- monoclinic Mg₃CdF₈ (P2/m, No. 10), neutral F vacancy (site 4 of 4), 24-atom cell: mBJ net spin moment of the cell 1 μB, largest spin moment on one atom 0.189 μB
- rhombohedral Al₂PAs (R3m, No. 160), neutral P vacancy, under +1.2% of biaxial strain in the (0001) plane ({111} on the underlying cubic axes), 28-atom cell: DFT-PBEsol net spin moment of the cell 1 μB, largest spin moment on one atom 0.056 μB
- tetragonal Zr₂GeSiO₈ (I4̄, No. 82), neutral Zr vacancy (site 2 of 2), 24-atom cell: DFT-PBEsol net spin moment of the cell 4 μB, largest spin moment on one atom 0.466 μB
- tetragonal YScN₂ (P4/mmm, No. 123), neutral interstitial N, 32-atom cell: DFT-r2SCAN net spin moment of the cell 1 μB, largest spin moment on one atom 0.178 μB
- orthorhombic HInO₂ (Pmn2₁, No. 31), substitutional Zn on the In site, 1 in 8: DFT-PBE net spin moment of the cell 1 μB, largest spin moment on one atom 0.147 μB
- hexagonal EuAgAs (P6₃/mmc, No. 194), substitutional Sn on the As site, 25% Sn: DFT (LDA) net spin moment of the cell 27.42 μB, largest spin moment on one atom 6.724 μB
- trigonal WMoS₂Se₂ (P3m1, No. 156), substitutional Bi on the S site (next to 3 W), under +1.5% of biaxial strain in the (0001) plane, 1 in 8: DFT-PBE (remark: doubtful: the moment doesn't fit the electron count, so bands are partly filled on this k-mesh) net spin moment of the cell 0.849 μB, largest spin moment on one atom 0.106 μB
- Ga2AlSb3 (I-4m2), neutral Sb vacancy (next to 4 Ga), under -1% of biaxial strain in the (001) plane, 30-atom cell: DFT-r2SCAN (remark: doubtful) net spin moment of the cell 0.250 μB, largest spin moment on one atom 0.018 μB
- InGaSSe (P-6m2), Cd substituting for Ga, 1 in 8: DFT (LDA) (remark: doubtful) net spin moment of the cell 0.394 μB, largest spin moment on one atom 0.027 μB
- monoclinic Li₂GaAlO₄ (C2/m, No. 12), substitutional Zn on the Ga site, 1 in 4: DFT-PBEsol net spin moment of the cell 1 μB, largest spin moment on one atom 0.145 μB
- 6H-SiC (P6₃mc, No. 186), substitutional P on the Si site (site 1 of 3), 1 in 24: DFT-PBEsol (remark: doubtful) net spin moment of the cell 0.246 μB, largest spin moment on one atom 0.013 μB
- rhombohedral MnS (R3̄m, No. 166), substitutional P on the S site, 1 in 14: DFT-PBEsol (remark: doubtful) net spin moment of the cell 0.000 μB, largest spin moment on one atom 3.991 μB